Simulation summary

[r²SCAN] orthorhombic WVN₂ [Pmma]: near-Fermi-level density of states (DOS, window half-width ≈ 0.4 eV) = 0.467 states/eV per atom
[HSE06@PBE] tungsten diselenide, two-dimensional crystal: ionization potential = 5.31 eV
[GGA-PBEsol] FeW [Pm-3m], 1 + 1 superlattice: near-Fermi-level density of states (DOS, window half-width ≈ 0.4 eV) = 0.969 states/eV per atom, spin polarisation in the vicinity of the Fermi level = 42.41 %, largest local spin magnetic moment μ_spin = 1.695 μB, ħω_p (directional average) = 5.789 eV, orientation-averaged ρλ product = 6.436 10⁻¹⁶ Ω m², isotropic shear modulus μ (Hill approximation) = 62.42 GPa
[LDA] orthorhombic CrMo [Cmmm], 1/1 superlattice: near-Fermi-level density of states (DOS, window half-width ≈ 0.4 eV) = 0.802 states/eV per atom, ħω_p (directional average) = 7.774 eV, orientation-averaged ρλ product = 5.584 10⁻¹⁶ Ω m²
[MACE-MPA-0 (machine-learned potential)] orthorhombic ordered Hf₀.₅Zr₀.₅Sn₀.₅Si₀.₅O₄ [Pmm2], 2/2 superlattice: isotropic shear modulus μ (Hill approximation) = 56.65 GPa, isotropic Young's modulus in the Voigt–Reuss–Hill (VRH) scheme = 154.9 GPa, ν (Hill average) = 0.368, longitudinal sound velocity v_l (polycrystalline) = 6.688 km/s, transverse sound velocity v_t of the polycrystalline aggregate = 3.060 km/s, Debye temperature from elastic constants = 442.9 K
[PBE+D3(BJ)] hexagonal ordered W₀.₅Mo₀.₅SeS [P6̄m2], 2/2 superlattice (remark: doubtful): average ε_∞ = 13.32, long-wavelength refractive index n_∞ averaged over polarisation directions = 3.650
[LDA+SOC] boron antimonide, two-dimensional crystal, bilayer, 180° twist, Sb on top of Sb: bilayer E_bind per unit area = 0.201 J/m2
[PET-MAD-S 1.6+D3(BJ) (machine-learned potential)] tetragonal AlPS₂Se₂ [P4̄]: heat of formation = -0.62 eV/atom
[LDA] trigonal ordered Mo₀.₅W₀.₅SiC₂ [P3m1], 1/1 superlattice: average volume per atom = 11.3 Å3/atom
[LDA] ordered InSe₀.₅S₀.₅, two-dimensional crystal, bilayer, one layer rotated by 180°, Se directly above S (remark: doubtful): electron affinity χ = 5.17 eV
[GGA-PBE] tetragonal In₂GaSb₃ [I4̄m2]: lattice constant a = 4.596 angstrom, lattice parameter c = 19.49 angstrom, ρ = 5.362 g/cm3, average nearest-neighbor distance = 2.794 angstrom, In–neighbour distance averaged over the 4 closest atoms = 2.854 angstrom
[rev-vdW-DF2] monoclinic ordered Sn₀.₅Ge₀.₅S₀.₂₅Se₀.₅Te₀.₂₅ [Pm], 4/4 superlattice: mean nearest-neighbor distance d_NN(Ge) = 2.532 angstrom, mean nearest-neighbor distance d_NN(Sn) = 2.725 angstrom
[MACE-MPA-0 (machine-learned potential)] monoclinic YGaSc₄N₆ [P2/m], 1/1 superlattice: heat of formation = -1.54 eV/atom
[MACE-MPA-0 (machine-learned potential)] tetragonal Mn₂FePdNi₄ [P4̄m2], 1/1 superlattice: average volume per atom = 12.3 Å3/atom
[MACE-MPA-0 (machine-learned potential)] monoclinic Fe₄NiPtB₆ [C2/m], 2/2 superlattice: isotropic shear modulus μ (Hill approximation) = 90.76 GPa, isotropic Young's modulus in the Voigt–Reuss–Hill (VRH) scheme = 242.6 GPa
[GGA-PBEsol] tetragonal ordered Mg₀.₂₅Zn₀.₂₅Cd₀.₅Te [P4̄m2], 1/1 superlattice (remark: doubtful): average ε_∞ = 8.001, long-wavelength refractive index n_∞ averaged over polarisation directions = 2.829
[r2SCAN+D3(BJ)] Bi₂SeTe₂, two-dimensional crystal, parallel-stacked bilayer, Te on top of Se: bilayer E_bind per unit area = 0.182 J/m2
[GGA-PBE] orthorhombic Sn₂Si₂CGe₃ [Pmm2]: heat of formation = 0.31 eV/atom
[PET-MAD-S 1.6 (machine-learned potential)] monoclinic ordered Cd₀.₅Hg₀.₅S₀.₅Te₀.₂₅Se₀.₂₅ [Pm], 2/2 superlattice: average volume per atom = 28.9 Å3/atom
[GGA-PBE] tetragonal ordered Cd₀.₅Zn₀.₅Se₀.₅S₀.₅ [P4̄m2], 2/2 superlattice: average volume per atom = 24.7 Å3/atom
[GGA-PBEsol] trigonal CoRhNi₂Cu₂ [P3m1], 2/2 superlattice: heat of formation = 0.08 eV/atom
[GGA-PBE] monoclinic ordered NaSbS₁.₅Te₀.₅ [Cm]: heat of formation = -0.59 eV/atom
[optB88-vdW] trigonal TaMoSe₂S₂ [P3m1], 4/4 superlattice (remark: doubtful: it includes the strain energy of another functional's geometry): heat of formation = -0.92 eV/atom
[MACE-MPA-0 (machine-learned potential)] TaVCo6 [Cmmm], 1 + 1 superlattice: isotropic shear modulus μ (Hill approximation) = 96.13 GPa, isotropic Young's modulus in the Voigt–Reuss–Hill (VRH) scheme = 250.1 GPa, ν (Hill average) = 0.301, longitudinal sound velocity v_l (polycrystalline) = 5.724 km/s, transverse sound velocity v_t of the polycrystalline aggregate = 3.056 km/s, Debye temperature from elastic constants = 446.3 K